PBEsol predicts that interstitial B at the metastable form of the coincidence interface of RuAl(110) with O-terminated α-quartz SiO2(0001) (solute coverage 1 atom per 1.26 nm², 10:6 coincidence cell, 0° rotation, SiO₂ strained 1.1% and -1%) (remark: the same calculation in r2SCAN missed its lab check; an idealized interface, with no sites tried inside the SiO2; the partner has distorted; the clean interface may be only metastable; the interface was relaxed in a higher electronic state; the conductor would break within itself first; the fracture surfaces are metastable; the bare oxygen-rich face may have a lower form) has a solute-induced change in the work of separation per solute atom in the Rice-Wang model, solute on the RuAl side after fracture (negative = embrittling) of -0.10 eV. r²SCAN gives S at the Cu/TaN coincidence phase boundary, (111) plane of Cu against the N-terminated (0001) plane of WC-type TaN (solute coverage 1 atom per 0.66 nm², 4:3 coincidence cell, 30° rotation, TaN strained -0.6% and -0.6%) (remark: this method missed its lab check; an idealized interface, with no sites tried inside the TaN; the fracture surfaces are metastable; the host has moments that may be an artifact) a free-surface minus interface segregation energy per solute atom (Rice-Wang, negative = embrittling), with the solute on the Cu fracture surface of -2.16 eV and a segregation-induced change in ideal work of fracture per unit area, solute ending up on the Cu fracture surface of -0.52 J m-2. r²SCAN gives interstitial F at the coincidence interface of tetragonal MoSi2(110) with Ti(0001) (A = 0.71 nm² per solute, coincidence lattice of 4:9 surface meshes, azimuthal rotation 0.1°, Ti strained by 2.8% and 2.5%) (remark: this method missed its lab check; an idealized interface, with no sites tried inside the Ti; the conductor would break within itself first) a free-surface minus interface segregation energy per solute atom (Rice-Wang, negative = embrittling), with the solute on the Ti fracture surface of -2.19 eV and a segregation-induced change in ideal work of fracture per unit area, solute ending up on the Ti fracture surface of -0.50 J m-2. PBEsol predicts that Cu at the coincidence boundary between Mo (110) and TiN (001) (solute coverage 1 atom per 0.84 nm², 12:10 coincidence cell, 26.2° rotation, TiN strained -1.9% and -4.1%) (remark: the same calculation in r2SCAN missed its lab check; an idealized interface, with no sites tried inside the TiN; the fracture surfaces are metastable) has a free-surface minus interface segregation energy per solute atom (Rice-Wang, negative = embrittling), with the solute on the Mo fracture surface of -0.87 eV. r²SCAN predicts that RuAl(110)/TiN(111) CSL heterointerface (Ti-terminated TiN) with interstitial H (solute coverage 1 atom per 1.64 nm², 13:21 coincidence cell, 11.3° rotation, TiN strained 1.7% and -1.2%) (remark: this method missed its lab check; an idealized interface, with no sites tried inside the TiN; the conductor would break within itself first) has a solute-induced change in the work of separation per solute atom in the Rice-Wang model, solute on the TiN side after fracture (negative = embrittling) of -1.05 eV and a ΔW_sep (solute on the TiN fracture surface) of -0.10 J m-2. PBEsol gives Cl substituting for Si at the coincidence interface of Si-terminated CoSi2(111) with N-terminated WC-type TaN(0001) (one solute atom per 0.86 nm², matched at 7:12 surface cells, rotated by 10.9°, TaN strained by -2.2% and -2.2%) (remark: the same calculation in r2SCAN missed its lab check; an idealized interface, with no sites tried inside the TaN; a lower structure may exist; the clean interface may be only metastable; the conductor would break within itself first; the fracture surfaces are metastable) a solute-induced change in the work of separation per solute atom in the Rice-Wang model, solute on the CoSi₂ side after fracture (negative = embrittling) of -2.10 eV. r²SCAN predicts that Ru substituting for Ti at the (011) twin boundary in C54 TiSi2 (one solute atom per 1.13 nm², with a the shortest axis and c the longest) (remark: not checked against measurements) has a Rice-Wang change in work of separation per solute atom, solute at its most stable site on either fracture surface (negative if embrittling) of -0.84 eV, a ΔW_sep (solute at its lowest-energy fracture-surface site) of -0.12 J m-2 and an E_seg^FS (substitutional in bulk TiSi₂ → lowest-energy site on either fracture surface, negative = bound) of -0.75 eV. PBEsol gives interstitial O at the coincidence interface of Al-terminated θ-CuAl2(001) with Ti(0001) (one solute atom per 1.08 nm², matched at 3:15 surface cells, rotated by 15°, Ti strained by 0.1% and -3.6%) (remark: the same calculation in r2SCAN missed its lab check; an idealized interface, with no sites tried inside the Ti; the partner has distorted; the interface was relaxed in a higher electronic state; the fracture surfaces are metastable; the conductor would break within itself first) a free-surface minus interface segregation energy per solute atom (Rice-Wang, negative = embrittling), with the solute on the Ti fracture surface of -0.85 eV.